Calculated properties

Formula, System, Functional, Remark, "Migration energy barrier to a distance of 10 Å, referenced to the lowest site [eV]"
amorphous Si4O5N2 with one added Sn atom, "in charge state 0, mean value across supercells", r2SCAN+rVV10 on r2SCAN geometries, not checked against measurements; a learned potential made the glass; a lower path may be missing, 3.49
"interstitial La impurity in hydrogenated silicon carbonitride dielectric (amorphous SiCN:H, [H] = 21 at.%)", "in charge state +1, mean value across supercells", r2SCAN+rVV10 on r2SCAN geometries, "not checked against measurements; the glass is a bond-switching model; the guest binds to a flaw of the glass in some cells; a lower path may be missing; the glass settles at the lowest site, which raises the barrier", 4.21
an extra W atom in fluorosilicate glass (SiOF) with 7% F, "charge 0, mean over cells", r²SCAN, not checked against measurements; the glass is a bond-switching model; a lower path may be missing; an electronic state is unsure, 2.86
amorphous TiSi2O6 with one added Rh atom, "in charge state 0, mean value across supercells", DD-PBE0 on r2SCAN geometries, not checked against measurements; a learned potential made the glass, 1.27
amorphous Ge2As3Se5 with one added Rh atom, "in charge state +1, mean value across supercells", r2SCAN+rVV10 on r2SCAN geometries, "not checked against measurements; a learned potential made the glass; the guest binds to a flaw of the glass in some cells; may be too low, as a lower state was found; a lower path may be missing", 1.73
extra Ni atom in OSG (SiCOH) with a methyl group on every Si, "in charge state 0, mean value across supercells", r²SCAN, not checked against measurements; the glass is a bond-switching model, 1.34
extra silver atom in H-free silicon oxycarbide glass containing 9% C, "in charge state +1, mean value across supercells", PBEsol on r2SCAN geometries, not checked against measurements; the glass is a bond-switching model, 0.72
one extra Co atom in phosphosilicate glass whose P:Si atomic ratio is 1:8, "in charge state 0, mean value across supercells", r2SCAN+rVV10 on r2SCAN geometries, not checked against measurements; the glass is a bond-switching model; a lower path may be missing, 2.32
single Sr atom inserted into an amorphous SiN:H network with 20 at.% H, "in charge state 0, mean value across supercells", HSE06 on r2SCAN geometries, not checked against measurements; the glass is a bond-switching model; a lower path may be missing; the guest binds to a flaw of the glass in some cells, 3.21
interstitial Sb atom in a-SiC:H with 42% H, "in charge state 0, mean value across supercells", PBEsol on r2SCAN geometries, not checked against measurements; the glass is a bond-switching model; a lower path may be missing, 2.67